First-principles data

1. delafossite CuYO2 in R-3m, (11-20) surface, 5.3 Å film: DFT-PBE computed VBM–CBM gap 1.73 eV; vs experiment: bulk CuYO2 (phase not stated): optical gap = 3.5 eV
2. fluorite-type cobalt disilicide in Fm3̄m, No. 225: DFT (LDA) mean density of states in a window of roughly ±0.2 eV centred on EF 0.342 states/eV per atom, Fermi velocity averaged over the Fermi surface 7.544 10⁵ m/s
3. ordered CsMg₀.₅Cd₀.₅Br₃ in P3̄m1, No. 164: DFT-PBE electron band mass 0.45 m0
4. Ga3PAsSb in P3m1, (11-20) surface, 6.2 Å film: DFT-PBE avg. NN distance rNN 2.462 angstrom, film thickness measured between the outermost atomic centers 5.001 angstrom, minimum atomic pair distance r_min 2.351 angstrom